Simulation summary

orthorhombic In2B2AsSb3 (Pmm2) by PET-OMat-S (machine-learned potential) (remark: doubtful: it relaxed to a cell whose proportions differ from the given one's by over 8%) → V/N 24.9 Å³/atom